Calculations on Ga3PAs2 (space group I-4m2) with PET-OMAD-S (machine-learned potential) yield an energy of formation of -0.34 eV per atom.

With DFT-PBEsol, we obtain for SrCaZr2O6 (space group Imm2) (remark: doubtful: it includes the strain energy of another functional's geometry) an energy of formation of -3.37 eV per atom.

With DFT (LDA), we obtain for Ga5NSb4 (space group P4/mmm) an energy of formation of 0.30 eV per atom.

With DFT-r2SCAN, we obtain for GaBi (space group Pm-3m) an energy of formation of 0.25 eV per atom.

Calculations on W4CoCu (space group R-3m) with DFT (LDA) (remark: doubtful: it includes the strain energy of another functional's geometry) yield an energy of formation of 0.94 eV per atom.

With WC, we obtain for Zr2TiC3 (space group P-3m1) (remark: doubtful: it includes the strain energy of another functional's geometry) an energy of formation of -0.93 eV per atom.

Calculations on PbHgSSe (space group Pmm2) with AM05 (remark: doubtful: it includes the strain energy of another functional's geometry) yield an energy of formation of -0.21 eV per atom.

With DFT-PBE, we obtain for CaSn2Sb2 (space group P-3m1) an energy of formation of -0.23 eV per atom.

With rSCAN, we obtain for Rb2VNbO6 (space group Fm-3m) an energy of formation of -2.39 eV per atom.

Calculations on In4P2AsSb (space group Pmm2) with DFT (LDA) (remark: doubtful: it includes the strain energy of another functional's geometry) yield an energy of formation of -0.15 eV per atom.

Calculations on In6AsSb5 (space group Cm) with DFT-PBEsol yield an energy of formation of -0.09 eV per atom.

With SevenNet-l3i5 (machine-learned potential), we obtain for LiDy4ReCd2 (space group R-3m) an energy of formation of -0.08 eV per atom.

Calculations on BiRuLa2O6 (space group R3) with DFT-PBE yield an energy of formation of -2.09 eV per atom.

Calculations on ZnAuAg2 (space group Pmm2) with DFT-PBE yield an energy of formation of -0.08 eV per atom.

Calculations on AlBiO4 (space group P-421m) with SevenNet-0 (machine-learned potential) yield an energy of formation of -1.59 eV per atom.

With DFT (LDA), we obtain for Ca2Si3C (space group R32) (remark: doubtful: it includes the strain energy of another functional's geometry) an energy of formation of -0.17 eV per atom.

With DFT (LDA), we obtain for Fe4Co3Pd (space group Im-3m) (remark: doubtful: it includes the strain energy of another functional's geometry) an energy of formation of 0.16 eV per atom.

Calculations on Cu4SnN4 (space group P-43m) with DFT-PBE (remark: doubtful: it includes the strain energy of another functional's geometry) yield an energy of formation of 0.77 eV per atom.

Calculations on Mg2Zn2S3Se (space group P3m1) with DFT-PBEsol yield an energy of formation of -1.03 eV per atom.

With DFT-PBE, we obtain for HfZrTi2Si8 (space group Amm2) (remark: doubtful: it includes the strain energy of another functional's geometry) an energy of formation of -0.58 eV per atom.

Calculations on HgTiCO (space group P3m1) with DFT-PBEsol yield an energy of formation of -0.51 eV per atom.

Calculations on Fe4SiO8 (space group P-1) with PBE+U yield an energy of formation of -1.95 eV per atom.

Calculations on Pd2Ge (space group Pnma) with PET-OMat-S (machine-learned potential) (remark: doubtful: it relaxed to a cell whose proportions differ from the given one's by over 8%) yield an energy of formation of -0.52 eV per atom.

Calculations on RuNiAl3 (space group I4mm) with DFT-PBEsol (remark: doubtful: it includes the strain energy of another functional's geometry) yield an energy of formation of -0.59 eV per atom.

With LAK, we obtain for WMoAl10 (space group P312) (remark: doubtful: it includes the strain energy of another functional's geometry) an energy of formation of -0.23 eV per atom.

Calculations on Ga4Al3As6Sb (space group I-4m2) with DFT-r2SCAN (remark: doubtful: it includes the strain energy of another functional's geometry) yield an energy of formation of -0.46 eV per atom.

Calculations on WRuSi4 (space group C2/m) with BLYP yield an energy of formation of 0.07 eV per atom.

Calculations on Ag2Si2O5 (space group P2) with DFT-r2SCAN (remark: doubtful: it includes the strain energy of another functional's geometry) yield an energy of formation of -2.02 eV per atom.

Calculations on SrLa2SnO6 (space group P21/c) with RPBE (remark: doubtful: it includes the strain energy of another functional's geometry) yield an energy of formation of -2.52 eV per atom.

With MACE-MPA-0 (machine-learned potential), we obtain for CdGeN2 (space group R3m) an energy of formation of 0.25 eV per atom.

With SevenNet-0 (machine-learned potential), we obtain for Ba6PbSnO2 (space group P4/mmm) an energy of formation of -1.45 eV per atom.

Calculations on As2Se5 (space group Fdd2) with PBE+D3(BJ) yield an energy of formation of 0.03 eV per atom.